Computed values

Formula  Space group  System  Method  Remark  Result
T′-phase lanthanum copper oxide  -  +3% biaxial (110) strain at constant perpendicular cell length  r²SCAN+D4  -  density of states within about 0.2 eV of the Fermi energy 0.111 states/eV per atom; strain energy 25.03 meV atom⁻¹; average in-plane stress (tensile positive) 8.779 GPa
orthorhombic InAl2B2As5  No. 44  -  PET-MAD-S 1.6 (machine-learned potential)  -  volume per atom 19.7 Å3/atom
YZnSn2  P4/nmm  +1% biaxial strain in the (001) plane, other dimensions held  HSE  without LO-TO splitting  highest Γ-point phonon frequency 175 cm^-1
monoclinic HfZr4TiSn2  No. 12  -  GGA-PBEsol  -  volume per atom 20.7 Å3/atom
rocksalt lanthanum monophosphide  -  -  r²SCAN  -  Hill-averaged shear modulus G_H 47.72 GPa; modulus of elasticity (Hill average) 118.4 GPa; elastic tensor component C11 168.3 GPa; elastic tensor component C12 30.11 GPa; elastic tensor component C44 37.10 GPa; max. Γ phonon freq. (computed cell) 222.4 cm^-1
rhombohedral yttrium orthoscandate (YScO3)  No. 161  -  r²SCAN  -  K_0 157 GPa
cubic calcium difluoride  -  under uniaxial strain of +2% in the [110] direction  r²SCAN+D4  -  strain energy 1.699 meV atom⁻¹; uniaxial stress (tension positive) 2.038 GPa
RbNaTl2BrCl3  Pm  -  GGA-PBEsol  -  m_e* 0.43 mₑ
TaPt2Cu  I4/mmm  -  HSE  -  ΔH_f -0.71 eV atom⁻¹
tetragonal AuInSb  No. 129  -  AM05  -  volume per atom 24.5 Å3/atom
trigonal Bi2STeCl2  No. 156  -  HSE06+D3  -  volume per atom 31.2 Å3/atom
Be2Zn3S3Se2  R3m  -  GGA-PBEsol  -  m_e* 0.20 mₑ
MnP-type nickel monosilicide  -  under uniaxial strain of -3% in the [001] direction, other dimensions fixed  r²SCAN+rVV10  -  density of states within about 0.2 eV of the Fermi energy 0.227 states/eV per atom; strain energy 8.830 meV atom⁻¹; uniaxial stress (tension positive) -8.325 GPa
tetragonal VMo3  No. 123  -  MACE-MPA-0 (machine-learned potential)  -  elastic tensor component C44 69.38 GPa; ν_H 0.350; polycrystalline longitudinal sound velocity 6.756 km s⁻¹; polycrystalline shear wave velocity 3.246 km s⁻¹; Debye temperature from elastic wave velocities 438.3 K
orthorhombic In4AlAs2Bi3  No. 44  in the In4AlAs2Sb3 lattice  DFT-LDA  -  calculated band gap 0.00 eV
orthorhombic HfZrTa2N2  No. 74  -  BEEF-vdW  -  density of states within about 0.4 eV of the Fermi energy 0.474 states/eV per atom; excess enthalpy over a mechanical mixture of P4/nmm ZrTaN and P4/nmm HfTaN 1.552 meV atom⁻¹